Relaxed structures from a DFT study of Mn at the coincidence interface of Mo(110) with N-terminated WC-type TaN(0001)

They can include metastable forms and reference structures, such as a clean host or a free molecule. Learned potentials proposed many of the starting structures, and made any amorphous part.

A periodic cell (MnMo88N56Ta42, net moment 2.5 μB), relaxed in r2SCAN with the first 43 atoms held:
187
Lattice="0 7.7175 0 -13.6428 0 0 0.6107 1.8029 22.695" pbc="T T T"
Ta -2.503 2.002 19.205
Ta -5.38 2.527 19.199
Ta -0.578 4.255 19.222
Ta -3.467 4.739 19.202
Ta -6.343 5.292 19.223
Ta -1.54 6.986 19.209
Ta -4.421 7.488 19.194
Ta -7.311 8.058 19.226
Ta 0.396 9.234 19.241
Ta -8.296 3.112 19.259
Ta -11.268 3.704 19.316
Ta -9.288 5.874 19.284
Ta -12.262 6.477 19.276
Ta -10.272 8.638 19.3
N -6.949 1.996 20.497
N -7.91 4.771 20.52
N -5.987 6.945 20.514
N -8.869 7.511 20.513
N -9.873 2.564 20.58
N -13.005 3.226 20.629
N -2.207 3.646 20.614
N -5.044 4.138 20.58
N -0.305 5.943 20.621
N -3.147 6.373 20.606
N -12.034 8.201 20.637
N -1.248 8.647 20.626
N -4.09 9.1 20.596
N -10.993 5.407 20.696
Mo -2.553 1.939 22.058
Mo -5.4 2.187 22.071
Mo -0.736 4.326 22.074
Mo -3.5 4.634 22.053
Mo -12.505 6.724 22.143
Mo -1.613 6.983 22.061
Mo -4.436 7.294 22.051
Mo 0.211 9.377 22.099
Mo -10.798 1.793 22.237
Mo -8.129 2.03 22.219
Mo -9.119 4.539 22.16
Mo -6.352 4.677 22.176
Mo -9.86 7.12 22.222
Mo -7.203 7.239 22.205
Mo -11.783 4.179 22.285
Mo -2.376 1.401 1.63
Mo -7.856 1.483 1.626
Mo -5.095 1.482 1.612
Mo -3.276 4.01 1.61
Mo -6.01 4.059 1.606
Mo -1.459 6.505 1.641
Mo -6.92 6.632 1.627
Mo -4.189 6.611 1.601
Mo -11.494 3.926 1.746
Mo -0.557 3.906 1.68
Mo -8.783 4.028 1.66
Mo -12.415 6.469 1.737
Mo -9.679 6.579 1.739
Mo -13.321 1.314 1.755
Mo -10.589 1.393 1.763
Mo -9.652 2.693 3.942
Mo -6.935 2.745 3.875
Mo -4.212 2.748 3.86
Mo -1.495 2.727 3.91
Mo -13.315 5.271 3.943
Mo -7.835 5.294 3.896
Mo -5.123 5.327 3.873
Mo -2.4 5.305 3.885
Mo -8.743 7.848 3.928
Mo -6.028 7.897 3.869
Mo -3.303 7.881 3.871
Mo -0.584 7.854 3.929
Mo -12.402 2.692 3.973
Mo -10.567 5.261 3.95
Mo -11.487 7.833 3.969
Mo -7.836 1.394 6.137
Mo -5.125 1.425 6.07
Mo -2.392 1.452 6.105
Mo -8.743 3.966 6.141
Mo -6.032 3.985 6.075
Mo -3.299 4.023 6.099
Mo -9.669 6.531 6.141
Mo -6.956 6.561 6.136
Mo -4.216 6.581 6.093
Mo -1.49 6.601 6.132
Mo -13.32 1.442 6.165
Mo -10.56 1.39 6.173
Mo -11.493 3.987 6.168
Mo -0.586 4.025 6.155
Mo -12.408 6.568 6.164
Mo -4.204 2.759 8.273
Mo -7.85 5.155 8.338
Mo -5.136 5.259 8.309
Mo -3.293 7.967 8.317
Mo -9.67 2.615 8.358
Mo -6.965 2.573 8.351
Mo -12.362 2.703 8.408
Mo -1.477 2.823 8.394
Mo -10.527 5.228 8.376
Mo -13.281 5.314 8.414
Mo -2.397 5.406 8.371
Mn -8.787 7.748 8.372
Mo -11.473 7.81 8.393
Mo -6.023 7.769 8.369
Mo -0.559 7.928 8.408
Mo -10.253 1.009 10.625
Mo -13.17 1.431 10.63
Mo -2.433 1.796 10.604
Mo -5.348 2.564 10.624
Mo -8.335 3.231 10.643
Mo -11.245 3.753 10.636
Mo -0.486 4.109 10.617
Mo -3.414 4.568 10.627
Mo -6.363 5.391 10.643
Mo -9.311 6.009 10.647
Mo -12.195 6.449 10.634
Mo -1.456 6.805 10.609
Mo -4.367 7.394 10.628
Mo -7.359 8.172 10.637
N -4.111 1.403 12.005
N -2.131 3.588 12.029
N -5.109 4.211 12.036
N -3.116 6.338 12.016
N -6.095 7.008 12.045
N -1.156 8.564 12.04
N -7.061 2.063 12.052
N -9.955 2.633 12.056
N -12.853 3.111 12.06
N -8.031 4.842 12.067
N -10.916 5.376 12.064
N -0.18 5.835 12.055
N -8.995 7.604 12.08
N -11.882 8.106 12.061
Ta -2.483 1.97 13.439
Ta -5.416 2.557 13.444
Ta -3.46 4.729 13.442
Ta -1.504 6.938 13.447
Ta -4.437 7.499 13.44
Ta -13.197 1.456 13.465
Ta -8.34 3.15 13.473
Ta -11.252 3.691 13.478
Ta -0.528 4.196 13.457
Ta -6.395 5.333 13.459
Ta -9.311 5.91 13.482
Ta -12.224 6.435 13.475
Ta -7.369 8.104 13.464
Ta -10.284 8.663 13.479
N -4.108 1.444 14.878
N -7.037 2.023 14.906
N -9.96 2.586 14.932
N -12.872 3.118 14.917
N -2.155 3.646 14.884
N -5.085 4.207 14.887
N -8.014 4.786 14.92
N -10.931 5.337 14.933
N -0.203 5.865 14.905
N -3.131 6.401 14.879
N -6.061 6.975 14.896
N -8.988 7.547 14.929
N -11.901 8.088 14.925
N -1.179 8.613 14.892
Ta -2.483 2 16.322
Ta -5.408 2.552 16.325
Ta -0.534 4.219 16.343
Ta -3.458 4.753 16.321
Ta -6.384 5.313 16.34
Ta -1.509 6.967 16.331
Ta -4.432 7.509 16.318
Ta -7.36 8.076 16.349
Ta 0.439 1.47 16.357
Ta -8.336 3.121 16.366
Ta -11.257 3.681 16.389
Ta -9.311 5.881 16.38
Ta -12.23 6.435 16.374
Ta -10.285 8.642 16.384
N -4.1 1.439 17.746
N -3.131 6.404 17.75
N -7.023 2.005 17.767
N -9.961 2.575 17.826
N -12.885 3.143 17.805
N -2.163 3.658 17.76
N -5.073 4.196 17.754
N -8.003 4.769 17.788
N -10.941 5.337 17.837
N -0.217 5.89 17.786
N -6.044 6.955 17.756
N -8.984 7.527 17.803
N -11.914 8.102 17.817
N -1.191 8.633 17.77

A periodic cell (MnMo88N56Ta42, net moment 2.6 μB), relaxed in r2SCAN with the first 43 atoms held:
187
Lattice="0 7.7175 0 -13.6428 0 0 0.6107 1.8029 22.695" pbc="T T T"
Ta -2.503 2.002 19.205
Ta -5.38 2.527 19.199
Ta -0.578 4.255 19.222
Ta -3.467 4.739 19.202
Ta -6.343 5.292 19.223
Ta -1.54 6.986 19.209
Ta -4.421 7.488 19.194
Ta -7.311 8.058 19.226
Ta 0.396 9.234 19.241
Ta -8.296 3.112 19.259
Ta -11.268 3.704 19.316
Ta -9.288 5.874 19.284
Ta -12.262 6.477 19.276
Ta -10.272 8.638 19.3
N -6.949 1.996 20.497
N -7.91 4.771 20.52
N -5.987 6.945 20.514
N -8.869 7.511 20.513
N -9.873 2.564 20.58
N -13.005 3.226 20.629
N -2.207 3.646 20.614
N -5.044 4.138 20.58
N -0.305 5.943 20.621
N -3.147 6.373 20.606
N -12.034 8.201 20.637
N -1.248 8.647 20.626
N -4.09 9.1 20.596
N -10.993 5.407 20.696
Mo -2.553 1.939 22.058
Mo -5.4 2.187 22.071
Mo -0.736 4.326 22.074
Mo -3.5 4.634 22.053
Mo -12.505 6.724 22.143
Mo -1.613 6.983 22.061
Mo -4.436 7.294 22.051
Mo 0.211 9.377 22.099
Mo -10.798 1.793 22.237
Mo -8.129 2.03 22.219
Mo -9.119 4.539 22.16
Mo -6.352 4.677 22.176
Mo -9.86 7.12 22.222
Mo -7.203 7.239 22.205
Mo -11.783 4.179 22.285
Mo -2.376 1.403 1.631
Mo -7.856 1.486 1.624
Mo -5.097 1.487 1.611
Mo -3.276 4.012 1.61
Mo -6.012 4.06 1.607
Mo -1.461 6.509 1.641
Mo -6.92 6.636 1.626
Mo -4.189 6.613 1.603
Mo -11.496 3.931 1.747
Mo -0.559 3.911 1.678
Mo -8.784 4.03 1.658
Mo -12.416 6.471 1.735
Mo -9.681 6.583 1.74
Mo -13.322 1.318 1.758
Mo -10.591 1.396 1.765
Mo -9.655 2.695 3.937
Mo -6.938 2.748 3.881
Mo -1.497 2.733 3.91
Mo -4.213 2.754 3.858
Mo -13.314 5.276 3.947
Mo -7.839 5.302 3.891
Mo -5.118 5.332 3.866
Mo -2.401 5.312 3.886
Mo -8.744 7.856 3.928
Mo -6.035 7.909 3.875
Mo -3.306 7.891 3.873
Mo -0.585 7.861 3.932
Mo -12.411 2.701 3.966
Mo -10.569 5.27 3.952
Mo -11.489 7.839 3.968
Mo -5.129 1.438 6.082
Mo -2.395 1.464 6.107
Mo -8.753 3.975 6.141
Mo -6.035 3.994 6.069
Mo -3.298 4.033 6.098
Mo -9.66 6.55 6.147
Mo -6.937 6.557 6.102
Mo -4.216 6.596 6.091
Mo -1.494 6.611 6.133
Mo -13.321 1.447 6.164
Mo -10.584 1.403 6.151
Mo -7.862 1.419 6.162
Mo -11.481 3.983 6.175
Mo -0.59 4.036 6.153
Mo -12.41 6.58 6.169
Mo -4.197 2.788 8.276
Mo -7.88 5.142 8.328
Mo -5.133 5.281 8.298
Mo -3.302 7.981 8.328
Mn -9.699 2.634 8.376
Mo -6.939 2.615 8.381
Mo -12.388 2.716 8.406
Mo -1.479 2.83 8.395
Mo -10.574 5.218 8.373
Mo -13.284 5.333 8.411
Mo -2.394 5.42 8.371
Mo -8.757 7.742 8.35
Mo -11.43 7.841 8.395
Mo -6.052 7.793 8.351
Mo -0.558 7.94 8.408
Mo -10.276 1.028 10.647
Mo -13.156 1.425 10.627
Mo -2.428 1.799 10.605
Mo -5.342 2.534 10.626
Mo -8.332 3.219 10.638
Mo -11.215 3.727 10.623
Mo -0.489 4.118 10.621
Mo -3.402 4.564 10.622
Mo -6.353 5.382 10.634
Mo -9.299 5.985 10.64
Mo -12.206 6.457 10.634
Mo -1.453 6.801 10.609
Mo -4.369 7.373 10.631
Mo -7.353 8.172 10.652
N -4.107 1.392 12.007
N -2.127 3.583 12.028
N -5.102 4.198 12.027
N -3.108 6.332 12.017
N -1.15 8.563 12.043
N -7.064 2.063 12.058
N -9.954 2.632 12.079
N -12.848 3.11 12.059
N -8.025 4.828 12.055
N -10.916 5.369 12.057
N -0.177 5.832 12.053
N -6.087 6.995 12.055
N -8.992 7.596 12.067
N -11.879 8.102 12.062
Ta -2.48 1.965 13.439
Ta -5.413 2.55 13.444
Ta -3.457 4.723 13.44
Ta -1.5 6.936 13.447
Ta -4.434 7.492 13.442
Ta -13.194 1.454 13.466
Ta -8.339 3.145 13.473
Ta -11.251 3.688 13.479
Ta -0.525 4.192 13.456
Ta -6.39 5.325 13.456
Ta -9.309 5.903 13.478
Ta -12.22 6.43 13.472
Ta -7.367 8.097 13.468
Ta -10.279 8.658 13.483
N -4.106 1.44 14.879
N -7.035 2.019 14.907
N -9.958 2.583 14.935
N -12.87 3.116 14.917
N -2.153 3.643 14.884
N -5.083 4.203 14.886
N -8.011 4.783 14.919
N -10.929 5.335 14.932
N -0.201 5.862 14.904
N -3.128 6.397 14.88
N -6.058 6.969 14.896
N -8.987 7.542 14.927
N -11.899 8.085 14.926
N -1.177 8.61 14.892
Ta -2.482 1.998 16.323
Ta -5.407 2.549 16.325
Ta -0.533 4.217 16.343
Ta -3.456 4.75 16.32
Ta -6.383 5.31 16.339
Ta -1.507 6.965 16.331
Ta -4.431 7.506 16.319
Ta -7.358 8.073 16.35
Ta 0.441 1.468 16.357
Ta -8.334 3.119 16.366
Ta -11.256 3.679 16.389
Ta -9.309 5.879 16.378
Ta -12.229 6.433 16.374
Ta -10.283 8.639 16.385
N -4.099 1.438 17.747
N -3.13 6.402 17.75
N -7.023 2.003 17.767
N -9.96 2.574 17.826
N -12.884 3.142 17.805
N -2.163 3.657 17.76
N -5.073 4.195 17.754
N -8.002 4.767 17.788
N -10.94 5.335 17.837
N -0.216 5.889 17.786
N -6.043 6.954 17.756
N -8.983 7.525 17.803
N -11.914 8.101 17.818
N -1.19 8.632 17.77

A periodic cell (MnMo88N56Ta42, net moment 2.9 μB), relaxed in r2SCAN with the first 43 atoms held:
187
Lattice="0 7.7175 0 -13.6428 0 0 0.6107 1.8029 22.695" pbc="T T T"
Ta -2.503 2.002 19.205
Ta -5.38 2.527 19.199
Ta -0.578 4.255 19.222
Ta -3.467 4.739 19.202
Ta -6.343 5.292 19.223
Ta -1.54 6.986 19.209
Ta -4.421 7.488 19.194
Ta -7.311 8.058 19.226
Ta 0.396 9.234 19.241
Ta -8.296 3.112 19.259
Ta -11.268 3.704 19.316
Ta -9.288 5.874 19.284
Ta -12.262 6.477 19.276
Ta -10.272 8.638 19.3
N -6.949 1.996 20.497
N -7.91 4.771 20.52
N -5.987 6.945 20.514
N -8.869 7.511 20.513
N -9.873 2.564 20.58
N -13.005 3.226 20.629
N -2.207 3.646 20.614
N -5.044 4.138 20.58
N -0.305 5.943 20.621
N -3.147 6.373 20.606
N -12.034 8.201 20.637
N -1.248 8.647 20.626
N -4.09 9.1 20.596
N -10.993 5.407 20.696
Mo -2.553 1.939 22.058
Mo -5.4 2.187 22.071
Mo -0.736 4.326 22.074
Mo -3.5 4.634 22.053
Mo -12.505 6.724 22.143
Mo -1.613 6.983 22.061
Mo -4.436 7.294 22.051
Mo 0.211 9.377 22.099
Mo -10.798 1.793 22.237
Mo -8.129 2.03 22.219
Mo -9.119 4.539 22.16
Mo -6.352 4.677 22.176
Mo -9.86 7.12 22.222
Mo -7.203 7.239 22.205
Mo -11.783 4.179 22.285
Mo -2.379 1.417 1.635
Mo -7.857 1.496 1.624
Mo -5.096 1.497 1.612
Mo -3.277 4.027 1.61
Mo -6.01 4.071 1.609
Mo -1.463 6.524 1.641
Mo -6.92 6.646 1.626
Mo -4.187 6.625 1.602
Mo -11.498 3.941 1.747
Mo -0.562 3.923 1.681
Mo -8.786 4.038 1.654
Mo -12.421 6.483 1.738
Mo -9.68 6.592 1.737
Mo -13.324 1.33 1.758
Mo -10.592 1.407 1.761
Mo -9.65 2.722 3.939
Mo -6.936 2.781 3.876
Mo -4.213 2.781 3.861
Mo -1.499 2.755 3.914
Mo -13.322 5.299 3.943
Mo -10.569 5.292 3.949
Mo -7.835 5.329 3.889
Mo -2.408 5.339 3.897
Mo -5.117 5.36 3.867
Mo -8.744 7.887 3.926
Mo -6.026 7.933 3.865
Mo -3.305 7.914 3.877
Mo -0.59 7.884 3.935
Mo -12.411 2.722 3.967
Mo -11.489 7.86 3.968
Mo -7.818 1.437 6.138
Mo -5.12 1.501 6.078
Mo -2.402 1.505 6.117
Mo -8.748 4.019 6.132
Mo -6.031 4.045 6.074
Mo -3.3 4.075 6.101
Mo -9.661 6.586 6.141
Mo -6.937 6.603 6.1
Mo -1.496 6.641 6.14
Mo -4.232 6.659 6.117
Mo -10.581 1.447 6.151
Mo -13.326 1.475 6.169
Mo -11.498 4.024 6.159
Mo -0.593 4.064 6.162
Mo -12.413 6.606 6.168
Mo -9.665 2.666 8.342
Mo -4.225 2.851 8.297
Mo -7.844 5.28 8.341
Mo -5.115 5.346 8.286
Mo -8.773 7.824 8.348
Mn -6.01 7.894 8.321
Mo -3.294 8.029 8.341
Mo -12.372 2.722 8.408
Mo -6.974 2.738 8.368
Mo -1.481 2.858 8.406
Mo -10.563 5.245 8.364
Mo -13.291 5.34 8.417
Mo -2.408 5.457 8.38
Mo -11.47 7.833 8.385
Mo -0.568 7.961 8.411
Mo -10.265 1.026 10.64
Mo -13.166 1.431 10.632
Mo -2.429 1.783 10.597
Mo -5.334 2.459 10.626
Mo -11.228 3.748 10.64
Mo -0.479 4.119 10.623
Mo -3.381 4.529 10.618
Mo -6.313 5.307 10.641
Mo -9.286 5.978 10.649
Mo -12.196 6.455 10.635
Mo -1.451 6.799 10.614
Mo -4.401 7.268 10.604
Mo -7.353 8.125 10.635
Mo -8.327 3.203 10.654
N -4.097 1.355 12.006
N -7.065 2.03 12.05
N -2.118 3.569 12.038
N -5.088 4.144 12.017
N -3.105 6.315 12.013
N -6.082 6.95 12.048
N -1.152 8.551 12.045
N -9.955 2.622 12.07
N -12.845 3.106 12.065
N -8.03 4.811 12.072
N -10.914 5.367 12.068
N -0.174 5.826 12.059
N -8.986 7.589 12.059
N -11.879 8.1 12.065
Ta -2.477 1.95 13.438
Ta -5.409 2.521 13.443
Ta -3.454 4.704 13.439
Ta -1.498 6.924 13.448
Ta -4.431 7.469 13.435
Ta -13.192 1.446 13.466
Ta -8.335 3.129 13.476
Ta -11.248 3.681 13.482
Ta -0.523 4.184 13.46
Ta -6.387 5.301 13.457
Ta -9.305 5.893 13.482
Ta -12.219 6.424 13.475
Ta -7.359 8.076 13.461
Ta -10.277 8.649 13.481
N -4.103 1.423 14.876
N -7.032 2.003 14.905
N -9.956 2.574 14.934
N -12.868 3.109 14.92
N -2.151 3.631 14.885
N -5.08 4.186 14.884
N -8.008 4.77 14.92
N -10.927 5.328 14.934
N -0.199 5.855 14.907
N -3.127 6.384 14.878
N -6.057 6.953 14.894
N -8.982 7.533 14.927
N -11.897 8.079 14.927
N -1.175 8.601 14.893
Ta -2.481 1.99 16.322
Ta -5.405 2.538 16.324
Ta -0.532 4.211 16.345
Ta -3.455 4.741 16.32
Ta -6.381 5.3 16.339
Ta -1.506 6.958 16.331
Ta -4.429 7.496 16.317
Ta -7.356 8.064 16.348
Ta -13.201 1.462 16.358
Ta -8.332 3.11 16.367
Ta -11.254 3.674 16.39
Ta -9.307 5.872 16.379
Ta -12.227 6.428 16.375
Ta -10.281 8.633 16.385
N -4.099 1.433 17.746
N -3.13 6.398 17.75
N -7.021 1.999 17.766
N -9.959 2.57 17.826
N -12.884 3.139 17.806
N -2.162 3.653 17.76
N -5.072 4.189 17.754
N -8.001 4.763 17.788
N -10.939 5.332 17.837
N -0.216 5.886 17.787
N -6.043 6.948 17.755
N -8.982 7.522 17.802
N -11.913 8.098 17.818
N -1.189 8.628 17.77

A periodic cell (MnMo88N56Ta42, net moment 3.1 μB), relaxed in r2SCAN with the first 43 atoms held:
187
Lattice="0 7.7175 0 -13.6428 0 0 0.6107 1.8029 22.695" pbc="T T T"
Ta -2.503 2.002 19.205
Ta -5.38 2.527 19.199
Ta -0.578 4.255 19.222
Ta -3.467 4.739 19.202
Ta -6.343 5.292 19.223
Ta -1.54 6.986 19.209
Ta -4.421 7.488 19.194
Ta -7.311 8.058 19.226
Ta 0.396 9.234 19.241
Ta -8.296 3.112 19.259
Ta -11.268 3.704 19.316
Ta -9.288 5.874 19.284
Ta -12.262 6.477 19.276
Ta -10.272 8.638 19.3
N -6.949 1.996 20.497
N -7.91 4.771 20.52
N -5.987 6.945 20.514
N -8.869 7.511 20.513
N -9.873 2.564 20.58
N -13.005 3.226 20.629
N -2.207 3.646 20.614
N -5.044 4.138 20.58
N -0.305 5.943 20.621
N -3.147 6.373 20.606
N -12.034 8.201 20.637
N -1.248 8.647 20.626
N -4.09 9.1 20.596
N -10.993 5.407 20.696
Mo -2.553 1.939 22.058
Mo -5.4 2.187 22.071
Mo -0.736 4.326 22.074
Mo -3.5 4.634 22.053
Mo -12.505 6.724 22.143
Mo -1.613 6.983 22.061
Mo -4.436 7.294 22.051
Mo 0.211 9.377 22.099
Mo -10.798 1.793 22.237
Mo -8.129 2.03 22.219
Mo -9.119 4.539 22.16
Mo -6.352 4.677 22.176
Mo -9.86 7.12 22.222
Mo -7.203 7.239 22.205
Mo -11.783 4.179 22.285
Mo -2.372 1.401 1.632
Mo -7.853 1.481 1.622
Mo -5.091 1.482 1.61
Mo -3.272 4.009 1.609
Mo -6.008 4.057 1.604
Mo -1.457 6.505 1.642
Mo -6.917 6.632 1.625
Mo -4.182 6.608 1.602
Mo -11.495 3.926 1.747
Mo -0.555 3.906 1.68
Mo -8.782 4.025 1.656
Mo -12.415 6.467 1.735
Mo -9.679 6.577 1.736
Mo -13.318 1.313 1.758
Mo -10.589 1.392 1.762
Mo -9.649 2.69 3.933
Mo -6.93 2.744 3.875
Mo -4.206 2.749 3.857
Mo -1.492 2.723 3.909
Mo -13.312 5.269 3.946
Mo -10.565 5.258 3.947
Mo -7.833 5.294 3.891
Mo -5.109 5.325 3.863
Mo -2.391 5.302 3.889
Mo -8.742 7.849 3.924
Mo -6.021 7.9 3.864
Mo -3.297 7.881 3.872
Mo -0.581 7.853 3.93
Mo -12.406 2.692 3.97
Mo -11.484 7.829 3.971
Mo -7.829 1.394 6.124
Mo -5.116 1.43 6.074
Mo -2.388 1.457 6.107
Mo -8.75 3.967 6.138
Mo -6.025 3.988 6.07
Mo -3.29 4.025 6.1
Mo -9.656 6.534 6.142
Mo -6.925 6.552 6.094
Mo -4.205 6.586 6.091
Mo -1.484 6.603 6.139
Mo -13.315 1.437 6.176
Mo -10.574 1.395 6.156
Mo -11.484 3.981 6.167
Mo -0.576 4.023 6.166
Mo -12.404 6.569 6.17
Mo -6.945 2.618 8.35
Mo -4.197 2.775 8.278
Mo -7.851 5.171 8.331
Mo -5.12 5.276 8.302
Mo -8.759 7.738 8.332
Mo -6.038 7.79 8.348
Mo -3.297 7.972 8.325
Mo -9.648 2.6 8.352
Mo -12.357 2.688 8.419
Mo -1.475 2.825 8.4
Mo -10.56 5.193 8.391
Mo -13.277 5.308 8.421
Mo -2.386 5.413 8.374
Mo -11.449 7.788 8.399
Mo -0.561 7.936 8.421
Mo -10.276 1.055 10.633
Mo -13.179 1.444 10.637
Mo -2.436 1.8 10.61
Mo -5.35 2.545 10.629
Mo -11.233 3.755 10.644
Mo -0.488 4.104 10.611
Mo -3.414 4.574 10.629
Mo -6.359 5.384 10.64
Mo -9.305 6.001 10.635
Mo -1.468 6.812 10.623
Mo -4.372 7.385 10.631
Mo -8.333 3.24 10.651
Mn -12.229 6.481 10.666
Mo -7.362 8.186 10.65
N -4.113 1.398 12.009
N -2.14 3.588 12.037
N -5.111 4.205 12.029
N -3.125 6.336 12.021
N -1.16 8.565 12.041
N -7.065 2.07 12.063
N -9.948 2.643 12.071
N -12.857 3.124 12.066
N -8.027 4.842 12.067
N -10.898 5.355 12.104
N -0.218 5.836 12.086
N -6.096 7.004 12.051
N -8.997 7.611 12.06
N -11.885 8.135 12.089
Ta -2.486 1.971 13.443
Ta -5.417 2.554 13.449
Ta -3.466 4.726 13.445
Ta -12.226 6.437 13.45
Ta -4.441 7.497 13.444
Ta -13.194 1.461 13.467
Ta -8.338 3.151 13.478
Ta -11.249 3.702 13.482
Ta -0.533 4.202 13.459
Ta -6.396 5.332 13.46
Ta -9.315 5.908 13.478
Ta -1.507 6.936 13.451
Ta -7.37 8.104 13.468
Ta -10.289 8.666 13.479
N -4.11 1.443 14.882
N -7.037 2.023 14.91
N -9.96 2.589 14.936
N -12.874 3.122 14.923
N -2.158 3.646 14.888
N -5.088 4.206 14.89
N -8.014 4.788 14.923
N -10.932 5.342 14.932
N -0.205 5.866 14.906
N -3.134 6.401 14.883
N -6.063 6.974 14.899
N -8.99 7.549 14.931
N -11.902 8.09 14.925
N -1.18 8.615 14.897
Ta -2.484 2 16.324
Ta -5.409 2.551 16.327
Ta -0.535 4.22 16.344
Ta -3.459 4.753 16.322
Ta -6.386 5.313 16.341
Ta -1.509 6.968 16.332
Ta -4.433 7.508 16.32
Ta 0.438 1.471 16.357
Ta -8.337 3.122 16.368
Ta -11.258 3.683 16.389
Ta -9.312 5.883 16.379
Ta -12.231 6.437 16.369
Ta -7.362 8.076 16.35
Ta -10.286 8.643 16.383
N -4.101 1.439 17.748
N -7.024 2.005 17.768
N -9.961 2.575 17.828
N -12.886 3.144 17.807
N -2.164 3.658 17.761
N -5.074 4.196 17.756
N -8.004 4.769 17.789
N -10.942 5.338 17.838
N -0.217 5.891 17.787
N -3.132 6.404 17.751
N -6.045 6.955 17.757
N -8.984 7.528 17.804
N -11.915 8.102 17.818
N -1.191 8.633 17.772
